DFT results

CsSiI3 (space group R3m) was studied in r²SCAN, where its magnetic moment equals 0.00 μB per atom. Lu2(CN2)3 (space group R32) was studied in r2SCAN+rVV10, where its magnetic moment equals 0.00 μB per atom. Cs2HgBr2Cl2 (space group I4/mmm) was studied in r2SCAN+rVV10, where its magnetic moment equals 0.00 μB per atom. Within r²SCAN, La4BiO4Br (space group C2/c) is found to have a magnetic moment of 0.00 μB per atom. Within PBE, Y3Ga5 (space group Cmcm) is found to have a magnetic moment of 0.00 μB per atom. Within PBE, CoGa3 (space group P4_2/mnm) is found to have a magnetic moment of 0.00 μB per atom. AsTeS (space group P2_1/c) was studied in r2SCAN+D4, where its magnetic moment equals 0.00 μB per atom. CsLa2CuSe6 (space group C2/m) was studied in r2SCAN+rVV10, where its magnetic moment equals 0.00 μB per atom.